{"compound": "Y2HfGa2", "system": "(100) film, about 14 Å thick (on the ordered crystal's own axes)", "method": "DFT-r2SCAN", "density of states within about 0.2 eV of the Fermi level [states/eV per atom]": 0.959}
{"compound": "In3Se2S2", "space_group": "Imma", "method": "vdW-DF-cx", "remark": "doubtful: it includes the strain energy of another functional's geometry", "formation energy [eV per atom]": -0.5}
{"compound": "Sc3Al2N5", "space_group": "R-3m", "system": "sulfur on the nitrogen site (site 3 of 3), 1 in 20", "method": "SevenNet-l3i5+D3(BJ) (machine-learned potential)", "substitution energy [eV]": 1.5}
{"compound": "TaPd3", "space_group": "Pmmn", "system": "(001) surface, 4.8 Å film", "method": "DFT-r2SCAN", "work function [eV]": 4.9}